Relaxed structures from a DFT study of the recoil ejection of SiCl2 from the surface of a rearranged form of amorphous SiO2 with OH, then modified (added HCl: 4.1 per nm²)

They can include metastable forms, forms that only their symmetry keeps from distorting, and reference structures, such as a clean host or a free molecule. Many lattices were held, and may come from another functional. Learned potentials proposed many of the starting structures, and made any amorphous part.

A slab (6 Cl, 18 H, 60 O and 29 Si atoms), relaxed in r2SCAN with the first 34 atoms held:
113
Lattice="12.0481 0 0 -0.1842 12.0409 0 0 0 26.7" pbc="T T F"
H 6.495 8.504 2
H 1.397 2.37 2.221
H 5.891 4.253 2.189
H 11.44 11.547 2.235
O 0.269 11.591 2.618
O 0.771 2.226 2.933
O 8.161 3.645 3.092
H 10.633 4.226 3.212
Si 6.606 3.958 3.436
Si 6.571 8.685 3.449
Si 0.771 0.764 3.654
O 7.192 10.182 3.743
H 2.94 4.14 3.884
Si 9.444 3.98 4.027
O 5.941 2.668 4.147
O 7.549 7.546 4.092
O 5.076 8.57 4.086
O 2.237 0.405 4.21
O 6.488 5.182 4.481
O 9.145 0.083 4.704
O 11.695 0.874 4.784
O 9.067 5.368 4.81
O 3.884 10.753 4.875
O 9.703 2.679 4.951
Si 7.654 6.183 4.968
Si 7.948 10.878 5
Si 3.326 0.06 5.346
Si 10.2 1.178 5.301
Si 4.285 9.267 5.312
O 8.806 9.659 5.647
O 2.968 8.441 5.835
O 6.863 11.426 6.101
O 5.329 9.28 6.562
O 2.308 11.819 6.685
Si 2.845 4.263 5.329
O 4.437 1.177 5.637
Si 5.275 2.547 5.618
O 2.691 5.843 5.581
O 1.618 3.462 6.047
O 4.244 3.741 5.966
O 7.476 6.425 6.551
Si 3 7.017 6.618
O 6.468 2.615 6.687
O 10.23 1.097 6.915
O 4.505 6.895 7.232
Si 9.188 9.602 7.247
Si 1.052 3.242 7.559
O 11.483 3.325 7.565
O 10.645 10.212 7.577
O 9.156 8.063 7.724
Si 6.969 11.537 7.722
O 8.847 3.184 7.808
O 1.954 6.939 7.84
Si 5.191 8.242 7.839
Si 10.242 2.364 7.942
Si 7.388 2.504 7.995
Si 7.909 7.062 7.961
Si 2.055 0.274 8.148
O 1.508 1.792 8.105
O 8.074 10.422 8.117
O 7.687 0.93 8.239
O 1.621 4.392 8.53
O 6.619 7.896 8.491
O 5.543 11.362 8.463
O 0.732 11.32 8.684
O 4.217 8.807 9.007
Si 11.476 10.432 8.955
O 3.323 0.209 9.131
Si 1.831 5.897 9.086
O 8.344 6.002 9.088
O 6.621 3.144 9.253
O 10.415 1.761 9.425
O 11.88 8.983 9.524
Si 4.6 11.887 9.685
O 0.542 6.415 9.901
O 3.143 5.904 10.033
O 10.564 11.22 10.053
H 3.617 5.072 10.207
O 5.395 1.134 10.412
Si 11.751 7.672 10.45
O 9.848 4.497 10.541
Si 9.178 5.964 10.475
Si 10.406 0.66 10.586
Si 5.951 2.633 10.638
O 10.218 7.2 10.554
Si 4.105 9.131 10.586
O 4.485 10.691 10.772
O 4.75 3.621 11.068
O 2.62 8.823 11.134
O 8.948 0.572 11.319
H 10.417 4.243 11.274
H 8.365 1.37 11.442
O 5.198 8.309 11.478
O 7.184 2.565 11.721
H 6.603 8.67 11.656
O 7.633 8.747 11.74
H 4.951 4.304 11.758
O 8.233 6.323 11.764
H 5.038 7.428 11.893
H 7.983 7.777 11.861
O 0.251 8.061 11.932
Cl 11.784 1.261 11.953
H 7.411 5.865 12.079
Si 1.66 8.663 12.432
H 7.915 9.387 12.449
H 8.591 11.72 12.543
H 6.978 2.614 12.679
Cl 5.608 5.73 13.011
Cl 1.371 10.467 13.288
Cl 8.438 10.921 13.637
Cl 2.486 7.41 13.776
H 6.058 4.16 14.175
Cl 6.424 3.004 14.72
